First-principles data

2H-AlN, substitutional Ir impurity at the Al site (Ir(Al)), charge -2, spin 1, about C3v symmetry, nucleus: N with 3 Al at 1.82 to 1.83 Å and 1 Ir at 2.25 Å, 2.25 Å from the atom with the most spin, mean of 3 alike
functional: hybrid DFT (HSE06)
p-orbital spin population in the atom's PAW sphere: 0.047 electrons

cubic BN (F-43m), Mg-vacancy pair (Mg(B)–V(N)), charge -1, spin 1/2, about Cs symmetry, nucleus: N with 4 B at 1.54 to 1.59 Å, 4.12 Å from the atom with the most spin, mean of 2 alike
functional: hybrid DFT (HSE06)
p-orbital spin population in the atom's PAW sphere: 0.010 electrons